Computed values

formula, space group, system, functional, electron affinity [eV]
In3(PO4)2, I-43d, "(110) surface, a half layer of O termination above O (out of PO3), a half layer of In2P2O4, PO2 (out of PO3), a half layer of O and In4O2, from the bulk band edges", DFT-HSE06, 3.61
SrGa2O4, P21/c, "(100) surface, ending in half a plane of O over half a plane of Sr, half a plane of O and O, from the bulk band edges", DFT-r2SCAN, 2.14